Computed values

PET-OMat-S+D3(BJ) (machine-learned potential) run on InSbTeSSe in Pm (remark: doubtful: the cell and its end members may not have kept one structure) finished: mixing energy relative to InSbS2Se and InSbTe2Se in the P21/m structure = 59.73 meV per atom